formula, system, functional, remark, "In 3d5/2 binding energy (referenced to the vacuum level of the adsorbate-free surface, calibrated to one measured line) [eV]"
hydroxyl-terminated bixbyite In₂O₃(111) with 3.4 bridging OH groups per square nanometer, "surface In atom (bonded to 5 O, and to O of the adsorbate; 1.4 Å below the adsorbate-free surface's top heavy atom; one of 2 alike) beside the adsorbed product of the step OH* + AcOH → OAc* + H2O, at a coverage of 0.56/nm²", PBEsol ΔSCF on r2SCAN+rVV10 geometries, "its calibration, in a metal, may not carry over; the product may have lower forms", 448.31